First-principles data

amorphous ternary oxide containing indium and gallium in a mole ratio of 2 to 1, In atom (neighbours O at 2.09, 2.12, 2.17, 2.18, 2.19 and 2.26 Å; nearest metal Ga at 2.87 Å; 2.56 Å from the defect) at interstitial H (charge +1; as a hydroxyl; nearest metals In at 2.6 Å, In at 2.6 Å, In at 2.9 Å, In at 3.2 Å and Ga at 3.4 Å) | HSE06 ΔSCF on r2SCAN geometries (remark: not checked against measurements; a learned potential made the glass; without the cell's charged background, about 0.2 eV higher per unit of positive charge) | In 3d binding energy relative to the average for indium in the defect-free film -0.22 eV
wurtzite Al0.75Sc0.25N with Ca on 4.17% of the cation sites and Si on 4.17% of the cation sites, stress-free, one quasi-random Al32Sc12Si2Ca2N48 cell | HSE06 (remark: the same calculation in r2SCAN+rVV10 missed its lab check) | high-frequency dielectric constant perpendicular to the c axis 4.64 | electronic contribution-only relative permittivity ε∞,33, 3 ∥ c 4.83
Si3N4 in P63/m, no. 176, β-Si3N4 prototype, sheared along [-12-10] on (10-10), all other stresses zero | r²SCAN | frequency of the softest non-translational phonon mode in a small supercell under 26.2% shear strain (negative values denote imaginary modes) 4.09 THz
polar orthorhombic (Pca21) Hf0.5Zr0.5O2 with Gd on 12.5% of the cation sites and compensating vacancies on 3.12% of the O sites, Hf14Zr14Gd4O62 SQS (one configuration), (001) film, in-plane strain -2% biaxial, single domain, long axis labelled 1, polarization axis labelled 3 with its sense taken from the fluorite parent | PBEsol (remark: not checked against measurements) | stiffness coefficient C44 70 GPa | stiffness coefficient C55 70 GPa | stiffness coefficient C66 103 GPa
amorphous InGaZnO4, O atom (neighbours Zn at 1.95 Å (which has 4 O), In at 2.07 Å (5 O), In at 2.12 Å (6 O); 2.51 Å from the defect) at interstitial H (charge -1; as H on metal; nearest metals Zn at 1.7 Å, Zn at 1.8 Å, In at 2.2 Å, Zn at 2.5 Å and In at 3.2 Å) | r²SCAN (remark: such values missed their lab check; a learned potential made the glass; usually not the lowest form at this charge) | oxygen-17 quadrupolar coupling C_Q 5.13 MHz | η (EFG) 0.51
a-SiO2 (4.1 OH/nm²), reaction OH* + PhPO3H2 → C6H6O3P* + H2O (PhPO3H2 = phenylphosphonic acid), 1.45 nm² slab cell, gas phase at 10 Pa | transition-state theory on r2SCAN+rVV10 (remark: this method missed its lab check on sticking probabilities; one patch of a glass that a learned potential made; the slab has a lower form) | log10 of the net rate per site in s⁻¹ at 150 °C, ignoring competing reactions 3.4 | log10 of the net rate per site in s⁻¹ at 250 °C, ignoring competing reactions 4.1 | log10 of the net rate per site in s⁻¹ at 350 °C, ignoring competing reactions 3.5 | log10 of the net rate per site in s⁻¹ at 450 °C, ignoring competing reactions 2.7
bare W(110) versus amorphous SiO2 with 4.1 OH per nm², initial uptake of HfCl4 after the inhibitor C6H6 (100 Pa; a full layer wherever it stays), precursor at 10 Pa | transition-state theory on optB88-vdW//r2SCAN+rVV10 (no better than guessing on published processes) (remark: r2SCAN+rVV10 missed its lab check on sticking probabilities; first steps on ideal surfaces, not a film's selectivity; one patch of a glass that a learned potential made; the limits are for a further step that takes 1 s or no time; the slab has a lower form; this approach missed its lab check on selectivity; uptake on W(110) is rough) | lower limit of the common logarithm of the W(110)-to-SiO2 uptake-rate ratio at 150 °C -13.7 | lower limit of the common logarithm of the W(110)-to-SiO2 uptake-rate ratio at 250 °C -14.5 | lower limit of the common logarithm of the W(110)-to-SiO2 uptake-rate ratio at 350 °C -14.9 | upper bound on log10 of the uptake-rate ratio, W(110) to SiO2, at 150 °C -1.4 | upper bound on log10 of the uptake-rate ratio, W(110) to SiO2, at 250 °C -2.1 | upper bound on log10 of the uptake-rate ratio, W(110) to SiO2, at 350 °C -2.4
Al(N(CH3)2) adsorbed on Al/Rh-terminated RhAl(110) | rev-vdW-DF2 | nearest-neighbour Al_ads–Rh_surf distance 2.44 Å | minimum Al-Al bond length between adsorbate and surface 2.88 Å | aluminum–nitrogen bond length in the adsorbate 1.78 Å | carbon–nitrogen bond length in the adsorbate 1.45 Å